Calculated properties

bare monoclinic HfO2(-111), surface Hf atom (bonded to 6 O, and to Cl of the adsorbate; 1.3 Å below the adsorbate-free surface's top heavy atom; one of 3 alike) beside the adsorbed product of the step TiCl3* → TiCl2* + Cl* (earlier: TiCl4 dissociates at its bond to Cl), coverage 0.76 per nm² by HSE06 ΔSCF on r²SCAN+rVV10 geometries (remark: its lab check passed, but had no case like this; its calibration, in a metal, may not carry over; the product may have lower forms; less sure for a transition metal in a compound) -> Hf 4f7/2 BE (vs. E_vac of the adsorbate-free surface, one-point calibration to experiment) 21.84 eV